Task: estimate the DFT (r2SCAN) result for trigonal BaLaIn2Sn2 (No. 164).
Answer: average volume of barium atoms by Bader partitioning 31.0 Å3, average volume of lanthanum atoms by Bader partitioning 25.9 Å3, average volume of indium atoms by Bader partitioning 33.8 Å3 and average volume of tin atoms by Bader partitioning 37.0 Å3

Q: What does DFT (r2SCAN) give for orthorhombic BaNi2S3 (No. 63)?
A: The average volume of barium atoms by Bader partitioning is 26.5 Å3, the average volume of nickel atoms by Bader partitioning is 11.5 Å3 and the average volume of sulfur atoms by Bader partitioning is 25.2 Å3.

Task: estimate the DFT (r2SCAN) result for orthorhombic Nb2CoB2 (No. 65).
Answer: average volume of niobium atoms by Bader partitioning 12.6 Å3, average volume of cobalt atoms by Bader partitioning 13.8 Å3 and average volume of boron atoms by Bader partitioning 9.0 Å3

Q: What does DFT (r2SCAN) give for orthorhombic TiPd6Cu5 (No. 65)?
A: The average volume of titanium atoms by Bader partitioning is 9.1 Å3, the average volume of palladium atoms by Bader partitioning is 16.1 Å3 and the average volume of copper atoms by Bader partitioning is 11.3 Å3.

Task: estimate the DFT (r2SCAN) result for Sc12PdIn3 (P4/mmm).
Answer: average volume of scandium atoms by Bader partitioning 16.5 Å3, average volume of palladium atoms by Bader partitioning 36.2 Å3 and average volume of indium atoms by Bader partitioning 40.5 Å3

Task: estimate the DFT (r2SCAN) result for hexagonal Zr6VAs2 (No. 189).
Answer: average volume of zirconium atoms by Bader partitioning 17.8 Å3, average volume of vanadium atoms by Bader partitioning 21.9 Å3 and average volume of arsenic atoms by Bader partitioning 25.8 Å3

Q: What does r2SCAN+U give for triclinic Ag2NiTeO6 (No. 2)?
A: The average volume of silver atoms by Bader partitioning is 15.0 Å3, the average volume of nickel atoms by Bader partitioning is 9.5 Å3, the average volume of tellurium atoms by Bader partitioning is 8.7 Å3 and the average volume of oxygen atoms by Bader partitioning is 11.9 Å3.

Q: What does DFT (r2SCAN) give for YInV2O8 (I-4m2)?
A: The average volume of yttrium atoms by Bader partitioning is 11.7 Å3, the average volume of indium atoms by Bader partitioning is 11.3 Å3, the average volume of vanadium atoms by Bader partitioning is 7.4 Å3 and the average volume of oxygen atoms by Bader partitioning is 14.4 Å3.

Q: What does r2SCAN+rVV10 give for triclinic (C4H6O2N2)(C2H2O4)·2H2O (No. 2)?
A: The average volume of carbon atoms by Bader partitioning is 5.7 Å3, the average volume of hydrogen atoms by Bader partitioning is 3.2 Å3, the average volume of oxygen atoms by Bader partitioning is 16.9 Å3 and the average volume of nitrogen atoms by Bader partitioning is 13.2 Å3.

Q: What does DFT (r2SCAN) give for Y3Pt2AgIn3 (P-62m)?
A: The average volume of yttrium atoms by Bader partitioning is 15.5 Å3, the average volume of platinum atoms by Bader partitioning is 29.1 Å3, the average volume of silver atoms by Bader partitioning is 22.6 Å3 and the average volume of indium atoms by Bader partitioning is 23.6 Å3.

Q: What does r2SCAN+rVV10 give for Ba4IrAuBr2 (P2/m)?
A: The average volume of barium atoms by Bader partitioning is 29.7 Å3, the average volume of iridium atoms by Bader partitioning is 40.7 Å3, the average volume of gold atoms by Bader partitioning is 41.8 Å3 and the average volume of bromine atoms by Bader partitioning is 42.4 Å3.

Task: estimate the DFT (r2SCAN) result for hexagonal BaSn3O4 (No. 190).
Answer: average volume of barium atoms by Bader partitioning 24.1 Å3, average volume of tin atoms by Bader partitioning 24.8 Å3 and average volume of oxygen atoms by Bader partitioning 14.4 Å3

Q: What does DFT (r2SCAN) give for TaRhCu2 (I-4m2)?
A: The average volume of tantalum atoms by Bader partitioning is 13.3 Å3, the average volume of rhodium atoms by Bader partitioning is 16.8 Å3 and the average volume of copper atoms by Bader partitioning is 12.0 Å3.

Q: What does r2SCAN+rVV10 give for monoclinic ZrNbTe4 (No. 10)?
A: The average volume of zirconium atoms by Bader partitioning is 14.8 Å3, the average volume of niobium atoms by Bader partitioning is 15.9 Å3 and the average volume of tellurium atoms by Bader partitioning is 35.3 Å3.

Task: estimate the DFT (r2SCAN) result for CrRh2Te4 (C2/m).
Answer: average volume of chromium atoms by Bader partitioning 12.4 Å3, average volume of rhodium atoms by Bader partitioning 17.8 Å3 and average volume of tellurium atoms by Bader partitioning 28.8 Å3

Task: estimate the DFT (r2SCAN) result for orthorhombic Sc2Cu3Ga (No. 69).
Answer: average volume of scandium atoms by Bader partitioning 11.2 Å3, average volume of copper atoms by Bader partitioning 17.8 Å3 and average volume of gallium atoms by Bader partitioning 19.4 Å3

Q: What does DFT (r2SCAN) give for orthorhombic BaCa2Au6 (No. 71)?
A: The average volume of barium atoms by Bader partitioning is 25.6 Å3, the average volume of calcium atoms by Bader partitioning is 13.4 Å3 and the average volume of gold atoms by Bader partitioning is 28.4 Å3.

Task: estimate the DFT (r2SCAN) result for cubic LaNi4Au (No. 216).
Answer: average volume of lanthanum atoms by Bader partitioning 17.8 Å3, average volume of nickel atoms by Bader partitioning 12.8 Å3 and average volume of gold atoms by Bader partitioning 20.2 Å3

Q: What does DFT (r2SCAN) give for tetragonal HfCrAl6 (No. 123)?
A: The average volume of hafnium atoms by Bader partitioning is 17.1 Å3, the average volume of chromium atoms by Bader partitioning is 15.0 Å3 and the average volume of aluminum atoms by Bader partitioning is 15.8 Å3.

Task: estimate the DFT (r2SCAN) result for monoclinic TiTa4Mo (No. 12).
Answer: average volume of titanium atoms by Bader partitioning 11.3 Å3, average volume of tantalum atoms by Bader partitioning 18.7 Å3 and average volume of molybdenum atoms by Bader partitioning 18.5 Å3

Task: estimate the r2SCAN+rVV10 result for Tl3MnHf2Se6 (C2/m).
Answer: average volume of thallium atoms by Bader partitioning 30.8 Å3, average volume of manganese atoms by Bader partitioning 12.1 Å3, average volume of hafnium atoms by Bader partitioning 13.2 Å3 and average volume of selenium atoms by Bader partitioning 29.5 Å3

Task: estimate the DFT (r2SCAN) result for La3Mg7Ga4 (C2/m).
Answer: average volume of lanthanum atoms by Bader partitioning 26.5 Å3, average volume of magnesium atoms by Bader partitioning 11.7 Å3 and average volume of gallium atoms by Bader partitioning 43.3 Å3

Task: estimate the DFT (r2SCAN) result for tetragonal Zr5Si2Sb (No. 140).
Answer: average volume of zirconium atoms by Bader partitioning 17.2 Å3, average volume of silicon atoms by Bader partitioning 22.2 Å3 and average volume of antimony atoms by Bader partitioning 31.3 Å3

Q: What does DFT (r2SCAN) give for tetragonal RhAgZn2 (No. 123)?
A: The average volume of rhodium atoms by Bader partitioning is 16.7 Å3, the average volume of silver atoms by Bader partitioning is 17.4 Å3 and the average volume of zinc atoms by Bader partitioning is 11.7 Å3.